Calculated properties

compound & symmetry & theory & result \\
\hline
orthorhombic BaO2 & Cmce, #64 & r2SCAN & calculated smallest direct band-gap energy E_g,dir 3.18 eV \\
orthorhombic Ga2Au5Cu & Pbam, #55 & r2SCAN & enthalpy of formation -0.07 eV atom⁻¹ \\
Ba2SrPt & Cmmm & r2SCAN+rVV10 & average volume of barium atoms by Bader partitioning 46.6 Å3; average volume of strontium atoms by Bader partitioning 50.5 Å3; average volume of platinum atoms by Bader partitioning 50.0 Å3 \\
tetragonal BiAu5Mn & P4/mmm, #123 & r2SCAN & C11 125 GPa; C12 97.4 GPa; C13 94.3 GPa; C33 139 GPa; C44 25.5 GPa; C66 35.0 GPa \\
monoclinic Cu3Pt2Ni2 & C2/m, #12 & r2SCAN & enthalpy of formation -0.09 eV atom⁻¹ \\
tetragonal Pd9Cr2Te & P4/mmm, #123 & r2SCAN & shear modulus 41.7 GPa; modulus of elasticity in tension 115 GPa; Poisson's ratio (μ) 0.38; crystal density 10.7 g/cm3; modulus of hydrostatic compression 159 GPa; universal anisotropic index 1.1 \\
hexagonal Zn4PtRhGe2 & P-6m2, #187 & r2SCAN & real relative permittivity (n² − k²) at 633 nm 6.5; Im(ε) at 633 nm 21 \\
PbFCl-type LaSF & - & r2SCAN & F 2p electron count per atom (filled states) 5.5; centre of gravity of the occupied F 2p states with respect to the top of the valence band -5.20 eV \\
rhombohedral NpGaIn2Cl6 & R3, #146 & r2SCAN+rVV10 & absolute local spin moment on Np including SOC 3.53 μ_B; total spin moment (SOC included) 3.88 μB per formula unit \\
hexagonal Co6ZrSi4 & P-6m2, #187 & r2SCAN & magnetization M 0.00 μ_B/atom \\
tetragonal Al2IrRhNi2Ti2 & P-4m2, #115 & r2SCAN & enthalpy of formation -0.85 eV atom⁻¹ \\
C14H14MnN10 & P21/c & r2SCAN+rVV10 & average net Bader charge per Mn atom 1.56 e; average net Bader charge per C atom 0.24 e; average net Bader charge per N atom -0.60 e; average net Bader charge per H atom 0.07 e \\
monoclinic CoNaCs2O4 & P21/m, #11 & r2SCAN+U & energy above the convex hull 45 meV/atom; crystal density 4.54 g/cm3 \\
triclinic C10H13NO6 & P1, #1 & r2SCAN+rVV10 & electron effective mass m* 9.90 mₑ \\
weberite-type GaNiNa2F7 & - & r2SCAN+U & maximum sphere-projected spin moment 1.74 μ_B; average spin splitting in the highest 1 eV of occupied states 0.013 eV; average spin splitting within 1 eV above the conduction band minimum 0.031 eV; E(best non-AM order) − E(best AM order) 0.5 meV per magnetic atom \\
Y8GeTe3S3 & R-3m & r2SCAN+rVV10 & Drude plasma frequency 2.20 eV; rms band velocity at the Fermi level 3.52 ×10⁵ m/s; bulk resistivity × electron mean free path 39.7 ×10⁻¹⁶ Ω m²; minimum plasma energy ħω_p 1.52 eV; ħω_p (max) 2.47 eV; ρλ product along the best axis 32.0 ×10⁻¹⁶ Ω m² \\
rhombohedral BiBa3NaO6 & R-3c, #167 & r2SCAN & principal component of the electric field gradient at the oxygen site 8.79 ×10²¹ V/m²; O quadrupolar asymmetry parameter η_Q 0.07; magnitude of the O quadrupole coupling constant 5.44 MHz; O NQR frequency ν_NQR (highest line) 1.63 MHz \\
monoclinic Zn3Mg9La & C2/m, #12 & r2SCAN & Drude plasma frequency 4.33 eV; rms band velocity at the Fermi level 6.88 ×10⁵ m/s; bulk resistivity × electron mean free path 19.6 ×10⁻¹⁶ Ω m²; minimum plasma energy ħω_p 3.55 eV; ħω_p (max) 5.48 eV; ρλ product along the best axis 13.3 ×10⁻¹⁶ Ω m² \\
hexagonal Ga6Cu3Y2 & P-62m, #189 & r2SCAN & interband part of Im ε(ω) at a photon energy of 0.5 eV 79; interband part of Im ε(ω) at a photon energy of 0.75 eV 59; interband part of Im ε(ω) at a photon energy of 1 eV 37; interband part of Im ε(ω) at a photon energy of 1.25 eV 20; interband part of Im ε(ω) at a photon energy of 1.5 eV 19; interband part of Im ε(ω) at a photon energy of 2 eV 19 \\
trigonal PuCaNaCl6 & P-31c, #163 & r2SCAN+rVV10 & absolute local spin moment on Pu including SOC 4.55 μ_B; total spin moment (SOC included) 4.86 μB per formula unit \\
orthorhombic Pt3PdLa3 & Imm2, #44 & r2SCAN & real relative permittivity (n² − k²) at 633 nm 7.6; Im(ε) at 633 nm 15 \\
tetragonal In2IrLaTe & P4/mmm, #123 & r2SCAN+rVV10 & In 5s electron count per atom (filled states) 1.3; indium 5s band centre (filled states only, Fermi level at zero) -5.23 eV; In 5p electron count per atom (filled states) 1.7; Te 5s electron count per atom (filled states) 1.8; tellurium 5s band centre (filled states only, Fermi level at zero) -10.92 eV; Te 5p electron count per atom (filled states) 4.5 \\
triclinic Nb2Ta4Ti5 & P-1, #2 & r2SCAN & Fermi-level DOS projected onto Ti 3d orbitals (per eV per Ti atom) 1.38; Fermi-level DOS projected onto Ta 5d orbitals (per eV per Ta atom) 1.02; Fermi-level DOS projected onto Nb 4d orbitals (per eV per Nb atom) 1.08 \\
monoclinic CrTlGeTe3 & P21/m, #11 & r2SCAN+rVV10 & average net Bader charge per Tl atom 0.49 e; average net Bader charge per Cr atom 1.03 e; average net Bader charge per Ge atom 0.29 e; average net Bader charge per Te atom -0.61 e \\
orthorhombic Li4CaB10O20H4 & Pnc2, #30 & r2SCAN & K/G 1.59; longitudinal speed of sound 7.12 km/s; shear-wave speed c_s 4.16 km/s; average sound velocity 4.62 km/s; θ_Debye 668 K; κ_L,min 2.0 W m⁻¹ K⁻¹ \\
Co2AuSi4 & R-3m & r2SCAN & ρ × λ (worst axis) 49.5 ×10⁻¹⁶ Ω m² \\
trigonal SnBiSbO6 & P-31c, #163 & r2SCAN & K/G 2.18; longitudinal speed of sound 5.65 km/s; shear-wave speed c_s 3.01 km/s; average sound velocity 3.37 km/s; θ_Debye 419 K; κ_L,min 1.1 W m⁻¹ K⁻¹ \\
monoclinic Sr3B2O6 & C2/m, #12 & HSE06 & calculated band gap E_g 5.14 eV \\
monoclinic Ba6SeS5 & C2/m, #12 & r2SCAN+rVV10 shifted to the HSE06 gap & photon energy hν at the 1 per micron onset of direct absorption 3.18 eV; calculated blueshift of the absorption onset from the bandgap 0.14 eV; photon energy hν at the 10 per micron onset of direct absorption 3.47 eV; α_direct at λ = 589 nm 0.00 per μm; photovoltaic efficiency limit of a 0.5 μm film from direct optical transitions 2.7 % \\
Ti3VCo2 & P4/mmm & r2SCAN & average interband contribution to Im(ε) in the 800–2500 nm range 32 \\
CrV3S6 & P6322 & r2SCAN & magnitude of the S quadrupole coupling constant 4.94 MHz; S NQR frequency ν_NQR (highest line) 2.57 MHz \\
orthorhombic MgAg2GeS4 & Pmn21, #31 & r2SCAN & shear modulus 16.5 GPa; modulus of elasticity in tension 45.1 GPa; Poisson's ratio (μ) 0.37; crystal density 4.09 g/cm3; modulus of hydrostatic compression 57.7 GPa; universal anisotropic index 0.33 \\